Calculated properties

Crystal  System  Theory  Remark  Result
bond cleavage in SiH4* to yield SiH3* and H* on Rh(111) with an acetylacetonate adlayer of 1.9 ligands nm⁻²  1.57 nm² cell, acac: acetylacetonate  harmonic transition-state theory on r2SCAN+rVV10//rev-vdW-DF2  the same calculation in rev-vdW-DF2 missed its lab check on clean surfaces' barriers; any barrier to entering the layer is left out; the saddle is mainly another motion than the bond's breaking; the slab's lower magnetic state isn't used  log10 of the reaction probability per collision from the gas (300 °C, if the layer doesn't block it) 0.0
elementary step NH3* → NH2* + H* on F-covered Ir(111) with 7.8 preadsorbed F atoms per nm²  surface cell area 1.03 nm²  harmonic transition-state theory on rev-vdW-DF2  this method missed its lab check on clean surfaces' barriers; any barrier to entering the layer is left out  log10 of the reaction probability per collision from the gas (300 °C, if the layer doesn't block it) 0.0
AlH2F* → AlHF* + H* on Al/Ir-terminated IrAl(110)  -  harmonic transition-state theory on RPBE//rev-vdW-DF2  -  log10 of the reaction probability per collision from the gas (300 °C) 0.0
the reaction MoO2Br2* → MoOBr2* + O* on Mo(110) precovered with 10.7 O per nm²  1.12 nm² cell  harmonic transition-state theory on rev-vdW-DF2  this method missed its lab check on clean surfaces' barriers; the layer has a lower arrangement that the search missed; the saddle has no imaginary mode on a rigid slab; the layer rearranges into a higher form than its reference, and a lower one may exist; an earlier saddle may be higher; may be too fast, as any rise to the separated fragments isn't counted  log10 of the reaction probability per collision from the gas (300 °C, if the layer doesn't block it) 0.0
the reaction SiH3N(CH3)2* → SiH2N(CH3)2* + H* on Ni/Si-terminated NiSi(111) precovered with 1.7 CH2CHCH2 per nm²  1.16 nm² cell  harmonic transition-state theory on r2SCAN+rVV10//rev-vdW-DF2  the same calculation in rev-vdW-DF2 missed its lab check on clean surfaces' barriers; may be too fast, as any rise to the separated fragments isn't counted  log10 of the reaction probability per collision from the gas (300 °C, if the layer doesn't block it) 0.0
the reaction HCl* → Cl* + H* on Al-terminated θ-CuAl2(001) precovered with 9.6 Cl per nm²  1.46 nm² cell  harmonic transition-state theory on rev-vdW-DF2  this method missed its lab check on clean surfaces' barriers; the layer has a lower arrangement that the search missed; the surface itself rearranges; may include a further rebuilding of the surface; any barrier to entering the layer is left out  log10 of the reaction probability per collision from the gas (300 °C, if the layer doesn't block it) -4.5
reaction Ru(EtCp)(dmpd)* → Ru(cyclo[C(CHCH3)CHCHCHCH])(dmpd)* + H* on Ru(0001) precovered with 7.5 O per nm²  1.59 nm² cell, dmpd: 2,4-dimethylpentadienyl  harmonic transition-state theory on rev-vdW-DF2  this method missed its lab check on clean surfaces' barriers; the barrier may be too high, as the path starts above the reactants' lowest state; any barrier to entering the layer is left out; may be too fast, as any rise to the separated fragments isn't counted  log10 of the reaction probability per collision from the gas (300 °C, if the layer doesn't block it) -0.1
SiH3Cl* → SiH2Cl* + H* on Si-terminated C54-TiSi2(111) with 10.3 Cl/nm² preadsorbed  surface cell area 1.36 nm²  harmonic transition-state theory on RPBE//rev-vdW-DF2  the layer has a lower arrangement that the search missed; the surface itself rearranges; counts from the reactant's rearranged layer; the top may be too high, as its layer is in a higher form than the reactant's; may include a further rebuilding of the surface  log10 of the reaction probability per collision from the gas (300 °C, if the layer doesn't block it) -22.4
elementary step MoOCl4* → MoCl4* + O* on Si-terminated MoSi2(112) (tetragonal phase) at an initial O* coverage of 12.1 nm⁻²  surface cell area 1.24 nm²  harmonic transition-state theory on optB88-vdW//rev-vdW-DF2  the same calculation in rev-vdW-DF2 missed its lab check on clean surfaces' barriers; the layer has a lower arrangement that the search missed; the barrier may be too high, as the path starts above the reactants' lowest state; the surface itself rearranges; may include a further rebuilding of the surface; may be too fast, as any rise to the separated fragments isn't counted  log10 of the reaction probability per collision from the gas (300 °C, if the layer doesn't block it) -8.7